Calculated properties

Calculations on orthorhombic EuPdSb in Pnma with r2SCAN meta-GGA yield a bulk modulus B of 76 GPa. With r2SCAN+U, we obtain for monoclinic YNiO$_{3}$ in P2$_{1}$/c a ΔE$_{f}$ of -2.51 eV per atom. With HSE06 hybrid DFT, we obtain for trigonal ZrTeSe in P3m1 a calculated band gap of 0.17 eV. Measurements on Cu2ZnGeS4 (orthorhombic, Pmn21) find a band gap of 2.0 eV. Calculations on CZGeS in P-42m, no. 111 with HSE06 hybrid DFT yield a calculated band gap of 1.00 eV. Calculations on rhombohedral Hg$_{2}$S$_{2}$O$_{6}$ in R-3 with HSE06 hybrid DFT yield a calculated band gap of 3.39 eV. Calculations on tetragonal K$_{3}$Rh$_{6}$Ge$_{2}$Sb$_{4}$ in I4/mmm with r2SCAN+rVV10 yield a calculated density of 6.47 g/cm^3, an atomization energy per atom of 4.33 eV per atom and a DOS(E$_{F}$) of 0.26 per eV per atom. With r2SCAN+D4, we obtain for triclinic HS$_{2}$O$_{3}$Cl$_{3}$ in P1 a cell volume per atom of 19.6 Å³/atom. Calculations on trigonal Ca$_{3}$N$_{2}$ in P-3m1 with DD-RSH-CAM yield a calculated bandgap difference (lowest direct − fundamental, DD-RSH-CAM) of 0.09 eV. Calculations on rhombohedral Fe$_{2}$Mo$_{2}$O$_{9}$ in R-3 with r2SCAN+U yield a maximum magnetic moment on an individual atom of 3.70 Bohr magnetons, a saturation magnetisation μ_0M_s of 0.00 T and a magnetic energy difference ΔE = E$_{other}$ − E$_{FM}$ (lowest-energy other order) of -163 meV per magnetic atom. With r2SCAN+rVV10, we obtain for orthorhombic RhO(OH) in Fdd2 a calculated density of 6.93 g/cm^3 and an atomization energy per atom of 4.53 eV per atom. Calculations on orthorhombic CaNiAl$_{4}$ in Cmcm with r2SCAN meta-GGA yield a ΔE$_{f}$ of -0.43 eV per atom. Calculations on Ca2CuO2F2 in I4/mmm with r2SCANh yield a cell volume per atom of 12.3 Å³/atom. Calculations on Cs2 Mg1 Si1 Te4 in I-42m with HSE06, on r2SCAN+rVV10's cells yield a dE_g/dP (HSE06) of -120.9 meV per GPa. In experiments on LaTe2 (Fe2As structure, P4/nmm), the density is 6.82 g/cm³. Calculations on monoclinic LaTe$_{2}$ in P2$_{1}$/c with r2SCAN+rVV10 yield a calculated density of 6.81 g/cm^3, a formation energy ΔE$_{cp}$ relative to the most competing phases of -11 meV atom⁻¹, an atomization energy per atom of 4.72 eV per atom and a DOS(E$_{F}$) of 0.06 per eV per atom. Calculations on Sr2As2O7 in C2/m with r2SCAN+rVV10 yield a rigidity modulus of 25 GPa and a Young's modulus (Y) of 67 GPa. With PBEsol with Hubbard-I f levels, we obtain for YbSBr in Pmmn a calculated Hubbard-I band gap, where it vanishes or is determined by a 4f level of 2.2 eV. In experiments on CoCl2 (rhombohedral, R-3m), the ordered moment is 3.1 μB (for Co, neutron diffraction). Calculations on monoclinic CoCl$_{2}$ in Cm with r2SCAN+rVV10 yield a maximum magnetic moment on an individual atom of 2.56 Bohr magnetons, a saturation magnetisation μ_0M_s of 0.28 T and a magnetic energy difference ΔE = E$_{other}$ − E$_{FM}$ (lowest-energy other order) of -21 meV per magnetic atom. Calculations on orthorhombic RaPr$_{2}$W$_{2}$O$_{10}$ in Ccce with r2SCAN meta-GGA yield a cell volume per atom of 15.6 Å³/atom. With r2SCAN+U, we obtain for trigonal NaCaFeF$_{6}$ in P-31c (remark: the magnetic order is undecided) a maximum magnetic moment on an individual atom of 4.10 Bohr magnetons, a saturation magnetisation μ_0M_s of 0.00 T and a magnetic energy difference ΔE = E$_{other}$ − E$_{FM}$ (lowest-energy other order) of 0.0 meV per magnetic atom. With DFT (PBE), we obtain for Zr4Os3Cl2 in P-4m2 a calculated band gap of 0.00 eV. Calculations on tetragonal NaCuSnSe$_{2}$ in P4/nmm with HSE06 hybrid DFT yield a ΔE$_{f}$ of -0.60 eV per atom. Calculations on monoclinic Na$_{5}$LiO$_{3}$ in Cm with DFT (PBE) yield a cell volume per atom of 13.8 Å³/atom. Calculations on triclinic LiHC$_{2}$O$_{4}$·H$_{2}$O in P1 with r2SCAN+rVV10 yield a cell volume per atom of 8.8 Å³/atom. With DFT (PBE), we obtain for rhombohedral AgF$_{4}$ in R-3m a calculated density of 3.19 g/cm^3, a formation energy ΔE$_{cp}$ relative to the most competing phases of 38 meV atom⁻¹, an atomization energy per atom of 2.22 eV per atom and a DOS(E$_{F}$) of 0.89 per eV per atom.